Simulation summary

[r2SCAN] Sc2InGe2 [P4/mbm, no. 127]: net magnetic moment μ = 0.0 Bohr magnetons per atom
[r2SCAN] Tb2MgS4 [Fd-3m]: volumetric mass density = 4.48 g/cc, E_compound − E_competing phases = 20 meV/atom [measured: Tb2MgS4 (MnY2S4 type): density 5.15 g/cm³ (X-ray)]
[RPBE] NbCuAg(010) slab [Cmme, no. 67], slab: large: E_ads(O) from RPBE = -2.20 eV
[r²SCAN+rVV10] Sr3MgGeTe2 [P4/nmm, no. 129]: volume per atom = 33 Å3/atom
[r2SCAN] CaNiGa2 [Cmcm], (010) surface, no spin: surface formation energy = 0.9 J/m2
[r²SCAN+U] LaV15F48 [P-1, no. 2]: volume per atom = 13 Å3/atom
[HSE06+D3] chalcopyrite cadmium silicon arsenide [I-42d, no. 122]: net magnetic moment μ = 0.0 Bohr magnetons per atom
[r2SCAN] Sc2CO(10-14) slab [R-3m, no. 166]: surface formation energy = 1.3 J/m2
[HSEsol] Li2ZrI6 [P42/mnm]: calculated bandgap = 2.1 eV
[r2SCAN] Sc11Mg4Hf5As20(130) slab [I4/m, no. 87]: surface formation energy = 0.8 J/m2
[r²SCAN+D4] V4Sb7Se17 [P1, no. 1] (remark: the magnetic order is undecided): net magnetic moment μ = 0.2 Bohr magnetons per atom
[r²SCAN+rVV10] Se5S(2-10) slab [P1, no. 1]: surface formation energy = 0.2 J/m2
[r2SCAN] ordered Sc0.25Ga0.75N(120) slab [Pmn2_1, no. 31]: surface formation energy = 1.8 J/m2
[r2SCAN] Bi4Ga2O9 [P2_1/c, no. 14]: net magnetic moment μ = 0.0 Bohr magnetons per atom
[r²SCAN+rVV10] AlWO3(OH)3(10-10) slab [P6_3, no. 173]: surface formation energy = 0.8 J/m2
[r2SCAN] Hf5Ti2Sn2N6 [P-6m2, no. 187]: heat of formation = -1.5 eV per atom